DFT results

GGA-PBEsol gives Chevrel phase CaMo$_{6}$S$_{8}$ (geometry optimized at the r²SCAN level) a product ρλ of resistivity and mean free path (constant mean free path, along a) of 37.7 ×10⁻¹⁶ Ω m², a product ρλ of resistivity and mean free path (constant mean free path, along c) of 29.1 ×10⁻¹⁶ Ω m² and a product ρλ of resistivity and mean free path (constant mean free path, from the conductivity's mean over directions) of 34.3 ×10⁻¹⁶ Ω m². r2SCAN meta-GGA predicts that hexagonal ReB$_{2}$ (remark: not checked against measurements) has a product ρλ of resistivity and mean free path (constant mean free path, along a) of 17.7 ×10⁻¹⁶ Ω m², a product ρλ of resistivity and mean free path (constant mean free path, along c) of 6.33 ×10⁻¹⁶ Ω m² and a product ρλ of resistivity and mean free path (constant mean free path, averaged over directions) of 11.1 ×10⁻¹⁶ Ω m².